Calculated properties

Compound, Symmetry, Case, Functional, Remark, Result
CaInNbO5, C2/c, holes, r²SCAN with spin–orbit coupling, -, Seebeck coefficient α for a doping density of 1e+18/cm³ at 600 K 780 uV/K; Seebeck coefficient α for a doping density of 1e+19/cm³ at 600 K 582 uV/K; Seebeck coefficient α for a doping density of 1e+20/cm³ at 600 K 383 uV/K; Seebeck coefficient α for a doping density of 1e+21/cm³ at 600 K 181 uV/K
NaMgSb, P4/nmm, holes, HSE06 with spin–orbit coupling, -, Seebeck coefficient α for a doping density of 1e+18/cm³ at room temperature 419 uV/K; Seebeck coefficient α for a doping density of 1e+19/cm³ at room temperature 242 uV/K; Seebeck coefficient α for a doping density of 1e+20/cm³ at room temperature 143 uV/K; Seebeck coefficient α for a doping density of 1e+21/cm³ at room temperature 55 uV/K
"tetragonal chromium(II,III) oxide (Cr₃O₄)", #141, 600 K, r²SCAN+U, -, lattice thermal conductivity κ_L of an individual 100 nm crystallite along the a axis 5.6 W m⁻¹ K⁻¹; κ_L along b in a single 100 nm grain 5.6 W m⁻¹ K⁻¹; c-axis lattice thermal conductivity of a single 100 nm grain 3.6 W m⁻¹ K⁻¹
SrLa2F8, Cm, holes, r²SCAN with spin–orbit coupling, -, Seebeck coefficient α for a doping density of 1e+18/cm³ at 900 K 844 uV/K; Seebeck coefficient α for a doping density of 1e+19/cm³ at 900 K 646 uV/K; Seebeck coefficient α for a doping density of 1e+20/cm³ at 900 K 448 uV/K; Seebeck coefficient α for a doping density of 1e+21/cm³ at 900 K 252 uV/K
triclinic LaCuW₂O₈, #2, -, r2SCAN meta-GGA, -, high-frequency dielectric constant ε_∞ 4.90; ε_0 − ε_∞ 10.0; refraction index 2.21; refractive index anisotropy (Δn) 0.277; reflectivity below the band gap 0.143; electronic polarizability 22.0 Å³ per formula unit
Ba2CrNbO6, P63/mmc, -, r²SCAN+U, -, α_a (300 K) 10.1 10⁻⁶/K; b-axis CTE at room temperature 10.1 10⁻⁶/K; c-axis CTE at room temperature 7.9 10⁻⁶/K
pyrochlore Y₂Pt₂O₇, -, holes, HSE06 with spin–orbit coupling, "The holes are so heavy that they may hop rather than move in bands, which the calculation assumes", Seebeck coefficient α for a doping density of 1e+18/cm³ at 600 K 834 uV/K; Seebeck coefficient α for a doping density of 1e+19/cm³ at 600 K 636 uV/K; Seebeck coefficient α for a doping density of 1e+20/cm³ at 600 K 438 uV/K; Seebeck coefficient α for a doping density of 1e+21/cm³ at 600 K 240 uV/K
indium vanadate-V, -, holes, r²SCAN with spin–orbit coupling, -, maximum power factor divided by relaxation time at room temperature 15 ×10¹⁰ W/(m K² s); maximum power factor divided by relaxation time at 600 K 30 ×10¹⁰ W/(m K² s); maximum power factor divided by relaxation time at 900 K 38 ×10¹⁰ W/(m K² s)